First-principles data

Q: What does r²SCAN give for the hcp Ru(0001) / 4 atomic planes of bcc Nb(110) / hcp Ru(0001) junction (films in order from the bottom, supercell of 11/9/11 surface cells, strained ≤ 0.2% to match, close-packed rows of each film at 5° then 5° to those of the film below) (remark: an idealized interface)?
A: The interface distance d_int between Nb and the top Ru is 2.30 Å and the shortest niobium–ruthenium distance between the niobium and the ruthenium on top of it is 2.55 Å.

Task: estimate the r2SCAN+rVV10 result for layered hexagonal (held flat) GaN with Mg on 8.33% of the cation sites and Zr on 8.33% of the cation sites (clamped to the wurtzite phase's (0001) plane at 0% biaxial strain, one quasi-random Ga40Mg4Zr4N48 cell).
Answer: effective coordination number of Ga 3.1, mean bond distance of Ga to its bonded neighbours 1.861 Å, effective coordination number of Mg 3.5, mean bond distance of Mg to its bonded neighbours 1.990 Å, effective coordination number of Zr 3.9 and mean bond distance of Zr to its bonded neighbours 2.032 Å

Task: estimate the PBEsol + Landauer transport result for F at the Σ3 (111)[1-10] STGB in bcc W (interstitial solute, 2.87×10¹⁴ atoms/cm²) (remark: the same calculation in r2SCAN missed its lab check on pure metals' clean boundaries; the solute changed the boundary's structure; the functionals differ widely on the added resistance; may not be converged).
Answer: RA_doped − RA_clean -0.11 fΩ m², Sharvin-corrected specific resistance 1.30 fΩ m², average electron reflection coefficient 54.7 % and Landauer conductance per unit area 0.4212 ×10¹⁵ S/m²

Q: What does r2SCAN+rVV10 give for the reaction OH* + H2O2 → OOH* + H2O (surface group's replacement) on OH-covered a-InGaZnO4 with 6.9 OH sites per nm² (1.16 nm² supercell) (remark: one patch of a glass that a learned potential made; so low a frequency is only rough)?
A: The lower bound on the imaginary frequency of the transition state is 124 cm-1.

Task: estimate the PBE0-D3(BJ)//ωB97X-D3(BJ) result for the gas-phase ligand exchange VCl4 + Zn(C2H5)2 → V(C2H5)Cl3 + Zn(C2H5)Cl (remark: not checked against measurements).
Answer: ΔH_rxn at 298 K -56.1 kJ/mol

Task: estimate the r2SCAN ΔSCF on r2SCAN+rVV10 geometries result for a C atom (in a molecule with no bond to the surface; bonded to 3 C and Ru; one of 3 alike) of intact adsorbed (2,4-dimethylpentadienyl)(ethylcyclopentadienyl)ruthenium on a-Al2O3 functionalized with OH at 7.2 groups/nm² (adsorbed at an areal density of 0.90/nm²) (remark: not checked against measurements; one small patch, and a learned potential made the glass; the surface is metastable, as it has a lower form).
Answer: core-level C 1s binding-energy shift (relative to C bonded to 3 C and Ru in gaseous Ru(EtCp)(dmpd), a mean over 3 such atoms) -0.30 eV, initial-state part of the C 1s shift (relative to C bonded to 3 C and Ru in gaseous Ru(EtCp)(dmpd), a mean over 3 such atoms) 0.41 eV and final-state (screening) part of the C 1s shift (relative to C bonded to 3 C and Ru in gaseous Ru(EtCp)(dmpd), a mean over 3 such atoms) -0.71 eV

Q: What does r2SCAN+rVV10 give for layered hexagonal (held flat) AlN with Be on 8.33% of the cation sites and Hf on 8.33% of the cation sites (stress-free, one quasi-random Al40Be4Hf4N48 cell)?
A: The effective coordination number of Al is 4.5, the mean bond distance of Al to its bonded neighbours is 1.940 Å, the effective coordination number of Be is 3.6, the mean bond distance of Be to its bonded neighbours is 1.861 Å, the effective coordination number of Hf is 4.7 and the mean bond distance of Hf to its bonded neighbours is 2.056 Å.

Q: What does G0W0@r2SCAN + r2SCAN+rVV10 relaxation energies give for a Ni-on-Mo substitution (NiMo) in 2H-molybdenum(IV) selenide (remark: less sure for a partly filled d or f shell; a charge may not be stable; not converged with the cell's size; not checked against measurements)?
A: The double acceptor level (-/2-) above E_v is 1.20 eV.